Calculations on Mg₃Cd₂ZnSe₆ (space group #115) with GGA-PBEsol yield a m_e* of 0.13 m_e.
Calculations on α-bismuth iron oxide (+1.8% shear, axes [0001] and [112̄0]) with r2SCAN+rVV10 yield a m_e* of 3.10 m_e.